Calculated properties

Sc2TiIr5B2 [P4/mbm] | r²SCAN | EFG tensor eigenvalue Vzz for B -0.25 ×10²¹ V/m² | asymmetry parameter of the electric field gradient at B 0.18 | magnitude of CQ(B) 0.247 MHz | maximum boron nuclear quadrupole resonance (NQR) frequency 0.124 MHz
V2IrSi2 [P4/mbm] | r²SCAN | EFG tensor eigenvalue Vzz for Ir 7.71 ×10²¹ V/m² | asymmetry parameter of the electric field gradient at Ir 0.00
Ir3LaB2 [P6/mmm] | r²SCAN | EFG tensor eigenvalue Vzz for Ir 9.44 ×10²¹ V/m² | asymmetry parameter of the electric field gradient at Ir 0.78
TiAuIn [P63/mmc] | r²SCAN | EFG tensor eigenvalue Vzz for Au 18.2 ×10²¹ V/m² | asymmetry parameter of the electric field gradient at Au 0.13
AuRh3La2Ge4 [P-4m2] | r²SCAN | EFG tensor eigenvalue Vzz for Au 5.98 ×10²¹ V/m² | asymmetry parameter of the electric field gradient at Au 0.00
ScPdPt [Cmcm] | r²SCAN | EFG tensor eigenvalue Vzz for Pt -26.8 ×10²¹ V/m² | asymmetry parameter of the electric field gradient at Pt 0.52
IrNi3Sc2Ge4 [P-4m2] | r²SCAN | EFG tensor eigenvalue Vzz for Ir -4.41 ×10²¹ V/m² | asymmetry parameter of the electric field gradient at Ir 0.00
Hg2KRb2F7 [I4/mmm] | r²SCAN | EFG tensor eigenvalue Vzz for Hg -6.97 ×10²¹ V/m² | asymmetry parameter of the electric field gradient at Hg 0.00 | magnitude of CQ(Hg) 65.2 MHz | maximum mercury nuclear quadrupole resonance (NQR) frequency 32.6 MHz
Pd2IrMg6 [P-3m1] | r²SCAN | EFG tensor eigenvalue Vzz for Ir 1.82 ×10²¹ V/m² | asymmetry parameter of the electric field gradient at Ir 0.00 | magnitude of CQ(Ir) 35.9 MHz | maximum iridium nuclear quadrupole resonance (NQR) frequency 18.0 MHz
IrSrBaSi [R3m] | r2SCAN+rVV10 | EFG tensor eigenvalue Vzz for Ir 22.4 ×10²¹ V/m² | asymmetry parameter of the electric field gradient at Ir 0.00 | magnitude of CQ(Ir) 442 MHz | maximum iridium nuclear quadrupole resonance (NQR) frequency 221 MHz
IrFe2Zr3 [P4/mmm] | r²SCAN | EFG tensor eigenvalue Vzz for Ir -11.7 ×10²¹ V/m² | asymmetry parameter of the electric field gradient at Ir 0.00 | magnitude of CQ(Ir) 232 MHz | maximum iridium nuclear quadrupole resonance (NQR) frequency 116 MHz
Pt2Ni6Fe [C2/m] | r²SCAN | EFG tensor eigenvalue Vzz for Pt -5.43 ×10²¹ V/m² | asymmetry parameter of the electric field gradient at Pt 0.27
AgCaBa [Pmm2] | r²SCAN | EFG tensor eigenvalue Vzz for Ag -4.05 ×10²¹ V/m² | asymmetry parameter of the electric field gradient at Ag 0.59
AuCaSrSi3 [Fmmm] | r²SCAN | EFG tensor eigenvalue Vzz for Au 38.2 ×10²¹ V/m² | asymmetry parameter of the electric field gradient at Au 0.12 | magnitude of CQ(Au) 505 MHz | maximum gold nuclear quadrupole resonance (NQR) frequency 253 MHz
Al2PtIr [P4/mmm] | r²SCAN | EFG tensor eigenvalue Vzz for Pt -10.2 ×10²¹ V/m² | asymmetry parameter of the electric field gradient at Pt 0.00 | EFG tensor eigenvalue Vzz for Ir -6.89 ×10²¹ V/m² | asymmetry parameter of the electric field gradient at Ir 0.00 | magnitude of CQ(Ir) 136 MHz | maximum iridium nuclear quadrupole resonance (NQR) frequency 67.9 MHz
Cu2Ir2Ni7 [P-1] | r²SCAN | EFG tensor eigenvalue Vzz for Ir 1.88 ×10²¹ V/m² | asymmetry parameter of the electric field gradient at Ir 0.02 | magnitude of CQ(Ir) 37.1 MHz | maximum iridium nuclear quadrupole resonance (NQR) frequency 18.5 MHz
Zn6Ag5Pt [Immm] | r²SCAN | EFG tensor eigenvalue Vzz for Pt 2.06 ×10²¹ V/m² | asymmetry parameter of the electric field gradient at Pt 0.29
LaPtSn3 [P21/m] | r²SCAN | EFG tensor eigenvalue Vzz for Pt 12.6 ×10²¹ V/m² | asymmetry parameter of the electric field gradient at Pt 0.88
AuSr2N [R3m] | r²SCAN | EFG tensor eigenvalue Vzz for Au 7.00 ×10²¹ V/m² | asymmetry parameter of the electric field gradient at Au 0.00 | magnitude of CQ(Au) 92.6 MHz | maximum gold nuclear quadrupole resonance (NQR) frequency 46.3 MHz
BiPt2Y2 [P4/mbm] | r²SCAN | EFG tensor eigenvalue Vzz for Pt 23.5 ×10²¹ V/m² | asymmetry parameter of the electric field gradient at Pt 0.77
SrLa2Rh [P63/mmc] | r²SCAN | EFG tensor eigenvalue Vzz for Sr 0.01 ×10²¹ V/m² | EFG tensor eigenvalue Vzz for La 1.42 ×10²¹ V/m² | asymmetry parameter of the electric field gradient at La 0.00 | magnitude of CQ(La) 7.07 MHz | maximum lanthanum nuclear quadrupole resonance (NQR) frequency 1.51 MHz | EFG tensor eigenvalue Vzz for Rh -2.07 ×10²¹ V/m²
Al2Ir2Si [P-3m1] | r²SCAN | EFG tensor eigenvalue Vzz for Ir -6.15 ×10²¹ V/m² | asymmetry parameter of the electric field gradient at Ir 0.00 | magnitude of CQ(Ir) 121 MHz | maximum iridium nuclear quadrupole resonance (NQR) frequency 60.6 MHz
Pd2Ca6N [P2_1/c] | r²SCAN | EFG tensor eigenvalue Vzz for N 0.83 ×10²¹ V/m² | asymmetry parameter of the electric field gradient at N 0.33 | magnitude of CQ(N) 0.412 MHz | maximum nitrogen nuclear quadrupole resonance (NQR) frequency 0.344 MHz
FrHgF5 [Imma] | r²SCAN | EFG tensor eigenvalue Vzz for Hg -29.8 ×10²¹ V/m² | asymmetry parameter of the electric field gradient at Hg 0.05 | magnitude of CQ(Hg) 279 MHz | maximum mercury nuclear quadrupole resonance (NQR) frequency 140 MHz
In2IrSr [Cmcm] | r²SCAN | EFG tensor eigenvalue Vzz for Ir 13.8 ×10²¹ V/m² | asymmetry parameter of the electric field gradient at Ir 0.38
auric oxide (Au2O3) [Fdd2] | r²SCAN | EFG tensor eigenvalue Vzz for Au 3.67 ×10²¹ V/m² | asymmetry parameter of the electric field gradient at Au 0.39 | magnitude of CQ(Au) 48.6 MHz | maximum gold nuclear quadrupole resonance (NQR) frequency 24.9 MHz
InZn2Sr8 [C2/m] | r²SCAN | EFG tensor eigenvalue Vzz for Zn 2.36 ×10²¹ V/m² | asymmetry parameter of the electric field gradient at Zn 0.03 | magnitude of CQ(Zn) 6.95 MHz | maximum zinc nuclear quadrupole resonance (NQR) frequency 2.08 MHz | EFG tensor eigenvalue Vzz for In -1.72 ×10²¹ V/m² | asymmetry parameter of the electric field gradient at In 0.34
Hg2GeO4 [Fddd] | r²SCAN | EFG tensor eigenvalue Vzz for Hg -50.4 ×10²¹ V/m² | asymmetry parameter of the electric field gradient at Hg 0.28 | magnitude of CQ(Hg) 472 MHz | maximum mercury nuclear quadrupole resonance (NQR) frequency 239 MHz | asymmetry parameter of the electric field gradient at Ge 0.65
IrRhSr2 [Cm] | r2SCAN+rVV10 | EFG tensor eigenvalue Vzz for Ir 15.1 ×10²¹ V/m² | asymmetry parameter of the electric field gradient at Ir 0.36 | magnitude of CQ(Ir) 299 MHz | maximum iridium nuclear quadrupole resonance (NQR) frequency 153 MHz
Rh2Pt6Cu [C2/m] | r²SCAN | EFG tensor eigenvalue Vzz for Rh -0.24 ×10²¹ V/m²
AlPtHo [Pnma] | r²SCAN | EFG tensor eigenvalue Vzz for Pt 33.5 ×10²¹ V/m² | asymmetry parameter of the electric field gradient at Pt 0.51
Ga2PtRh2 [P-3m1] | r²SCAN | EFG tensor eigenvalue Vzz for Pt 0.55 ×10²¹ V/m² | asymmetry parameter of the electric field gradient at Pt 0.00